formula & system & theory & remark & result \\
\hline
native Mo oxide modelled as amorphous MoO$_3$ at an OH density of 4.1 nm⁻², after the reaction O-H* + MoO$_2$Br$_2$ → O-MoO$_2$Br* + HBr & H2 adsorbed, supercell area of 1.46 nm² & transition-state theory on optB88-vdW//r2SCAN+rVV10 & not checked against measurements; one patch of a glass that a learned potential made; the precursor's own reaction is doubtful & Arrhenius activation energy of molecular desorption (250 °C) 0.01 eV; log10 of the rate constant of molecular desorption in s⁻¹ (150 °C) 12.0; log10 of the rate constant of molecular desorption in s⁻¹ (250 °C) 12.0; log10 of the rate constant of molecular desorption in s⁻¹ (350 °C) 12.0; log10 of the rate constant of molecular desorption in s⁻¹ (450 °C) 12.0 \\
bare Cu(110) & tricarbonyl(trimethylenemethane)ruthenium adsorbed on a full inhibitor layer of (dimethylamino)trimethylsilane (bound by SiMe3(NMe2) → SiC5H14N* + ½ H2; 1.9 per nm²), 1.08 nm² cell & transition-state theory on r2SCAN+rVV10 & not checked against measurements; with estimated vibrations & Arrhenius activation energy of molecular desorption (250 °C) 0.53 eV; log10 of the prefactor of molecular desorption in s⁻¹ (250 °C) 17.6; log10 of the rate constant of molecular desorption in s⁻¹ (150 °C) 11.2; log10 of the rate constant of molecular desorption in s⁻¹ (250 °C) 12.4 \\
clean TiN (100) facet & dicarbonyl(cyclopentadienyl)(ethyl)ruthenium adsorbed on a full inhibitor layer of aniline (bound by aniline → C6H6N* + ½ H2; 4.5 per nm²), less one molecule per cell,, supercell area of 1.78 nm² & transition-state theory on optB88-vdW//r2SCAN+rVV10 & not checked against measurements; with estimated vibrations & Arrhenius activation energy of molecular desorption (250 °C) 1.03 eV; log10 of the rate constant of molecular desorption in s⁻¹ (150 °C) 6.7; log10 of the rate constant of molecular desorption in s⁻¹ (250 °C) 9.1; log10 of the rate constant of molecular desorption in s⁻¹ (350 °C) 10.7 \\
a-SiO$_2$ slab with 4.1 surface OH per nm² & Si(NCO)4 adsorbed on a full inhibitor layer of (dimethylamino)trimethylsilane (bound by SiMe3(NMe2) + H* → SiC3H9* + C2H7N; 2.8 per nm²), supercell area of 1.45 nm² & transition-state theory on r2SCAN+rVV10 & not checked against measurements; one patch of a glass that a learned potential made; the slab has a lower form; with estimated vibrations & Arrhenius activation energy of molecular desorption (250 °C) 0.68 eV; log10 of the prefactor of molecular desorption in s⁻¹ (250 °C) 17.8; log10 of the rate constant of molecular desorption in s⁻¹ (150 °C) 9.7; log10 of the rate constant of molecular desorption in s⁻¹ (250 °C) 11.3; log10 of the rate constant of molecular desorption in s⁻¹ (350 °C) 12.3 \\
Si$_{0.5}$Ge$_{0.5}$(100) with OH on the Si end and H on the Ge end of each dimer, placed on alternate sides of the row & tricarbonyl(trimethylenemethane)ruthenium adsorbed, supercell area of 1.22 nm² & transition-state theory on ωB97M-V//r2SCAN+rVV10 & not checked against measurements; one random arrangement of the alloy & Arrhenius activation energy of molecular desorption (250 °C) 0.50 eV; log10 of the rate constant of molecular desorption in s⁻¹ (150 °C) 11.6; log10 of the rate constant of molecular desorption in s⁻¹ (250 °C) 12.7 \\
clean (111) surface of rhodium & MoCl5 adsorbed on a full inhibitor layer of aniline (bound by aniline → C6H6N* + ½ H2; 3.0 per nm²), less one molecule per cell,, supercell area of 0.99 nm² & transition-state theory on r2SCAN+rVV10 & not checked against measurements; r2SCAN+rVV10's magnetism here may be an artefact; with estimated vibrations & Arrhenius activation energy of molecular desorption (400 °C) 3.10 eV; log10 of the prefactor of molecular desorption in s⁻¹ (400 °C) 18.4; log10 of the rate constant of molecular desorption in s⁻¹ (250 °C) -11.5; log10 of the rate constant of molecular desorption in s⁻¹ (400 °C) -4.8; log10 of the rate constant of molecular desorption in s⁻¹ (550 °C) -0.6 \\
clean (0001) surface of ruthenium & H2O adsorbed on a full inhibitor layer of 1-hexyne (bound by BuCCH → C6H9* + ½ H2; 6.3 per nm²), supercell area of 1.57 nm² & transition-state theory on r2SCAN+rVV10 & this method missed its lab check on layers' densities and losses & Arrhenius activation energy of molecular desorption (250 °C) 0.06 eV; log10 of the prefactor of molecular desorption in s⁻¹ (250 °C) 13.1; log10 of the rate constant of molecular desorption in s⁻¹ (150 °C) 12.4; log10 of the rate constant of molecular desorption in s⁻¹ (250 °C) 12.5; log10 of the rate constant of molecular desorption in s⁻¹ (350 °C) 12.6; log10 of the rate constant of molecular desorption in s⁻¹ (450 °C) 12.6 \\
clean (110) surface of tungsten & Mo(CO)6 adsorbed on a full inhibitor layer of aniline (bound by aniline → C6H6N* + ½ H2; 2.7 per nm²), supercell area of 1.48 nm² & transition-state theory on r2SCAN+rVV10 & not checked against measurements; with estimated vibrations & Arrhenius activation energy of molecular desorption (250 °C) 0.51 eV; log10 of the prefactor of molecular desorption in s⁻¹ (250 °C) 16.4; log10 of the rate constant of molecular desorption in s⁻¹ (150 °C) 10.3; log10 of the rate constant of molecular desorption in s⁻¹ (250 °C) 11.5; log10 of the rate constant of molecular desorption in s⁻¹ (350 °C) 12.3 \\
a-HfO$_2$ slab with 6.7 surface OH per nm² & (cyclopentadienyl)indium adsorbed, supercell area of 1.19 nm² & transition-state theory on rev-vdW-DF2//r2SCAN+rVV10 & not checked against measurements; one patch of a glass that a learned potential made & Arrhenius activation energy of molecular desorption (250 °C) 0.60 eV; log10 of the rate constant of molecular desorption in s⁻¹ (150 °C) 8.7; log10 of the rate constant of molecular desorption in s⁻¹ (250 °C) 10.1; log10 of the rate constant of molecular desorption in s⁻¹ (350 °C) 11.0; log10 of the rate constant of molecular desorption in s⁻¹ (450 °C) 11.6 \\
clean (110) surface of molybdenum & MoCl5 adsorbed on a full inhibitor layer of iodoethane (bound by EtI → C2H5* + I*; 2.6 per nm²), less one molecule per cell,, supercell area of 1.54 nm² & transition-state theory on rev-vdW-DF2//r2SCAN+rVV10 & not checked against measurements; the inhibitors move aside, over an unknown barrier; with estimated vibrations & Arrhenius activation energy of molecular desorption (400 °C) 4.51 eV; log10 of the rate constant of molecular desorption in s⁻¹ (250 °C) -25.5; log10 of the rate constant of molecular desorption in s⁻¹ (400 °C) -15.7; log10 of the rate constant of molecular desorption in s⁻¹ (550 °C) -9.6 \\
hydroxylated rutile SnO$_2$(110) with terminal and bridging OH at 4.7 and 4.7 per nm² respectively & MoF6 adsorbed, supercell area of 1.29 nm² & transition-state theory on HSE06-D3(BJ)//r2SCAN+rVV10 & not checked against measurements; includes a surface proton's move; sensitive to the slab's thickness & Arrhenius activation energy of molecular desorption (250 °C) 1.22 eV; log10 of the rate constant of molecular desorption in s⁻¹ (150 °C) 2.9; log10 of the rate constant of molecular desorption in s⁻¹ (250 °C) 5.7; log10 of the rate constant of molecular desorption in s⁻¹ (350 °C) 7.6; log10 of the rate constant of molecular desorption in s⁻¹ (450 °C) 8.9 \\
amorphous Si3N4 with 4.3 NH2 and 4.3 NH per nm² & bis(ethylcyclopentadienyl)ruthenium adsorbed on a full inhibitor layer of 1,2-ethanedithiol (bound by ethanedithiol + NH2* → C2H5S2* + NH3; 3.4 per nm²), 1.16 nm² cell & transition-state theory on ωB97M-V//r2SCAN+rVV10 & not checked against measurements; crowded by its periodic images; one patch of a glass that a learned potential made; the reference layer relaxed to a lower form; the slab has a lower form; with estimated vibrations & Arrhenius activation energy of molecular desorption (250 °C) 0.77 eV; log10 of the rate constant of molecular desorption in s⁻¹ (150 °C) 9.0; log10 of the rate constant of molecular desorption in s⁻¹ (250 °C) 10.8; log10 of the rate constant of molecular desorption in s⁻¹ (350 °C) 12.0 \\
disordered RuO$_2$/Ru(0001) with 3.8 OH nm⁻², a stand-in for ruthenium's native oxide & MoCl5 adsorbed on a full inhibitor layer of aniline (bound by aniline + OH* → C6H6N* + H2O; 3.8 per nm²), less one molecule per cell,, supercell area of 1.57 nm² & transition-state theory on optB88-vdW//r2SCAN+rVV10 & not checked against measurements; its electronic state is in doubt; one patch of a glass that a learned potential made; with estimated vibrations & Arrhenius activation energy of molecular desorption (400 °C) 1.44 eV; log10 of the rate constant of molecular desorption in s⁻¹ (250 °C) 5.1; log10 of the rate constant of molecular desorption in s⁻¹ (400 °C) 8.2; log10 of the rate constant of molecular desorption in s⁻¹ (550 °C) 10.2 \\
W native oxide, modeled as a-WO$_3$ with 4.1 OH/nm² & MoO2Cl2 adsorbed on a full inhibitor layer of trimethoxy(propyl)silane (bound by Si(nPr)(OMe)3 + H* → SiC5H13O2* + CH4O; 2.0 per nm²), supercell area of 1.46 nm² & transition-state theory on ωB97M-V//r2SCAN+rVV10 & not checked against measurements; one patch of a glass that a learned potential made; with estimated vibrations & Arrhenius activation energy of molecular desorption (400 °C) 0.70 eV; log10 of the rate constant of molecular desorption in s⁻¹ (250 °C) 11.1; log10 of the rate constant of molecular desorption in s⁻¹ (400 °C) 12.6 \\
amorphous Al2O3 with 7.2 F per nm² & tetrakis(ethylmethylamido)hafnium adsorbed, 2.22 nm² cell & transition-state theory on HSE06-D3(BJ)//r2SCAN+rVV10 & not checked against measurements; includes a rearrangement of the surface; one patch of a glass that a learned potential made; the slab has a lower form & Arrhenius activation energy of molecular desorption (250 °C) 2.79 eV; log10 of the rate constant of molecular desorption in s⁻¹ (150 °C) -8.9; log10 of the rate constant of molecular desorption in s⁻¹ (250 °C) -2.5; log10 of the rate constant of molecular desorption in s⁻¹ (350 °C) 1.7; log10 of the rate constant of molecular desorption in s⁻¹ (450 °C) 4.8 \\